| Formula | Symmetry | Theory | Result |
|---|---|---|---|
| Sc5NbCo6 | Immm | DFT-r2SCAN | average net Bader charge per Sc atom 1.44 e; average net Bader charge per Nb atom 0.82 e; average net Bader charge per Co atom -1.34 e |
| La3In2Al2 | C2/m | DFT-r2SCAN | average net Bader charge per La atom 1.30 e; average net Bader charge per In atom -1.32 e; average net Bader charge per Al atom -0.63 e |
| VW2Cr | P4/mmm | DFT-r2SCAN | average net Bader charge per V atom 0.76 e; average net Bader charge per W atom -0.48 e; average net Bader charge per Cr atom 0.21 e |
| V5FeIr4 | P4/mmm | DFT-r2SCAN | average net Bader charge per V atom 1.12 e; average net Bader charge per Fe atom -0.73 e; average net Bader charge per Ir atom -1.22 e |
| Ag2NiRhF8 | P2/m | r²SCAN+U | average net Bader charge per Ag atom 1.02 e; average net Bader charge per Ni atom 1.51 e; average net Bader charge per Rh atom 1.74 e; average net Bader charge per F atom -0.66 e |
| RbCuSbCl5 | C2/c | r²SCAN+rVV10 | average net Bader charge per Rb atom 0.88 e; average net Bader charge per Cu atom 0.70 e; average net Bader charge per Sb atom 1.66 e; average net Bader charge per Cl atom -0.65 e |
| ZrAs2O7 | C2/c | DFT-r2SCAN | average net Bader charge per Zr atom 2.80 e; average net Bader charge per As atom 2.91 e; average net Bader charge per O atom -1.23 e |
| CrNiAl2 | P4/mmm | DFT-r2SCAN | average net Bader charge per Cr atom -0.52 e; average net Bader charge per Ni atom -1.74 e; average net Bader charge per Al atom 1.13 e |